{"formula": "a-HfO₂ with an OH site density of 6.7 sites/nm²", "case": "bis(dimethylamino)dimethylsilane adsorbed, lateral cell area 1.19 nm², under 10 Pa of gas", "xc": "transition-state theory on rev-vdW-DF2//r2SCAN+rVV10", "remark": "not checked against measurements; one patch of a glass that a learned potential made", "log10 of the equilibrium fractional coverage by the intact molecule, ignoring reactions (250 °C)": -7.7}
{"formula": "CoCl₂(OH₂) → CoCl(OH₂) + Cl (gas phase)", "xc": "CCSD(T)//ωB97X-D3(BJ)", "remark": "not checked against measurements", "bond dissociation energy at 0 K [eV]": 3.80}
{"formula": "gas-phase dissociative electron attachment e⁻ + iPr-fmd → (CH3)2CHNCHN + iPr⁻", "case": "parent molecule: the neutral radical of the N,N'-diisopropylformamidinato ligand", "xc": "PBE0-D3(BJ)//ωB97X-D3(BJ)", "remark": "not checked against measurements", "thermochemical threshold energy at 0 K [eV]": 3.55}
{"formula": "interfacial Al in the Mo(110)/Si₃N₄(0001) coincidence interface (beta polymorph of Si₃N₄)", "case": "one impurity atom per 1.05 nm², near-coincidence match of 15:2 surface cells, in-plane rotation 19.5°, misfit accommodated by straining Si₃N₄ 3.6% and 1.5%", "xc": "r2SCAN", "remark": "not checked against measurements; an idealized interface, with no sites tried inside the Si3N4", "segregation energy from a substitutional site in bulk Mo (negative if bound) (most stable site) [eV]": -0.30}
{"formula": "F-terminated wurtzite ZnO(101̄0) with 11.9 F/nm²", "case": "reaction Zn* + 2 F* + Si(CH3)3(OCH3)(g) → Zn vacancy + ZnF(OCH3)(g) + SiF(CH3)3(g) at a top Zn atom (originally bonded to 4 F and 1 O), A = 1.34 nm² per surface cell", "xc": "ωB97M-V//r2SCAN+rVV10", "remark": "r2SCAN+rVV10 missed its lab check on which materials etch; the surface is metastable, as it has a lower form", "overall reaction energy per atom removed [eV]": 2.55}
{"formula": "single Cu adatom on the Ta_0.75Mo_0.25 top layer of Ta(110)", "xc": "PBEsol", "remark": "the same calculation in r2SCAN+rVV10 missed its lab check on metal adatoms; the added element's arrangement is assumed", "adsorption energy from the free atom (negative if bound) [eV]": -3.948}
{"formula": "bare W(110)", "case": "reaction Hf(MeCp)2Me(OMe) → Hf(MeCp)2(OMe)* + Me* (Hf(MeCp)2Me(OMe) = methoxo(methyl)bis(methylcyclopentadienyl)hafnium) at a full inhibitor layer of pyridine (bound by pyridine → C5H4N* + ½ H2; 4.7 per nm²), less one molecule per cell,, 1.48 nm² cell", "xc": "r2SCAN+rVV10", "reacting Hf-C distance at the transition state [Å]": 3.01, "reacting C-W distance at the transition state [Å]": 2.49}
{"formula": "clean (0001) surface of ruthenium", "case": "tetrakis(ethylmethylamido)hafnium adsorbed on a full inhibitor layer of aniline (bound by aniline → C6H6N* + ½ H2; 1.9 per nm²), slab cell with a surface area of 1.57 nm²", "xc": "transition-state theory on r2SCAN+rVV10", "remark": "not checked against measurements; with estimated vibrations", "Arrhenius activation energy of molecular desorption (250 °C) [eV]": 1.08, "log10 of the prefactor of molecular desorption in s⁻¹ (250 °C)": 20.4, "log10 of the rate constant of molecular desorption in s⁻¹ (150 °C)": 7.5, "log10 of the rate constant of molecular desorption in s⁻¹ (250 °C)": 10.0, "log10 of the rate constant of molecular desorption in s⁻¹ (350 °C)": 11.7}
{"formula": "TaB", "sg": "Cmcm", "case": "r2SCAN structure, axes c < a < b", "xc": "r2SCAN + Boltzmann transport with a constant mean free path", "remark": "this method missed its lab check", "ordinary weak-field Hall coefficient at 295 K (negative if electron-like) (field along a) [×10⁻¹⁰ m³/C]": -5.66, "ordinary weak-field Hall coefficient at 295 K (negative if electron-like) (field along b) [×10⁻¹⁰ m³/C]": -4.16, "ordinary weak-field Hall coefficient at 295 K (negative if electron-like) (field along c) [×10⁻¹⁰ m³/C]": -8.92, "ordinary weak-field Hall coefficient at 295 K (negative if electron-like) (averaged over directions) [×10⁻¹⁰ m³/C]": -6.25}
{"formula": "Pd₂Si", "sg": "P6̄2m, hexagonal", "case": "self-supporting film (orientation (101̄0), thickness 1.12 nm), 14-atomic-layer slab, both surfaces Pd-terminated, unrelaxed spacing of 0.34 Å to the subsurface Si layer, T = 300 K, transport along [0001]", "xc": "PBEsol on rescaled r2SCAN geometries", "remark": "not checked against measurements", "ballistic conductance per width [G₀/nm]": 5.02, "ballistic conductance per cross-sectional area [×10¹⁵ S/m²]": 0.349, "ratio to the bulk's ballistic conductance per area": 0.730, "ratio to the bulk's conductivity (at the same constant relaxation time)": 0.530}
{"formula": "N on O's site in amorphous InGaZnO4 of low density (4.75 g/cm³)", "case": "at an O site originally bonded to Ga at 1.83 Å, Zn at 2.00 Å, In at 2.06 Å, Fermi level at the conduction band minimum, against ½N2 and ½O2", "xc": "HSE06", "remark": "a learned potential made the glass; not checked against measurements, and a related check on crystals missed; one site in one model", "formation energy (charge +1) [eV]": 5.81, "formation energy (charge -1) [eV]": 3.88}
{"formula": "bare Ru(0001) versus amorphous Si3N4 with 4.3 NH2 and 4.3 NH per nm²", "case": "initial uptake of bis(ethylcyclopentadienyl)ruthenium after the inhibitor diethyl disulfide (100 Pa; a layer with a one-molecule gap in each cell wherever it stays), precursor at 10 Pa", "xc": "transition-state theory on r2SCAN+rVV10 (no better than guessing on published processes)", "remark": "this method missed its lab check on sticking probabilities; first steps on ideal surfaces, not a film's selectivity; one patch of a glass that a learned potential made; the slab has a lower form; this approach missed its lab check on selectivity; uptake on Ru(0001) is rough; uptake on Si3N4 is rough", "log10 of the uptake rate on Ru(0001) over that on Si3N4 (150 °C)": 24.2, "log10 of the uptake rate on Ru(0001) over that on Si3N4 (250 °C)": 20.6, "log10 of the uptake rate on Ru(0001) over that on Si3N4 (350 °C)": 18.1}